Simulation summary

DFT (r2SCAN) gives the zinc-blende GaP (110) surface (F-43m) an ionisation energy of 5.54 eV. In the lab, it shows an ionisation energy of 5.98 eV (single crystal, (110) face, 1x1 surface).
DFT (r2SCAN) gives the ordered In0.8Ga0.2N (001) surface (P2_1) an ionisation energy of 5.55 eV.